MgZnSc$_4$Se$_8$ (F$\bar{4}$3m) | rev-vdW-DF2 | mean electron mass 0.24 m_e
BiSbWO$_6$ (Cm) | DFT (PBEsol) (remark: doubtful) | mean electron mass 1.15 m_e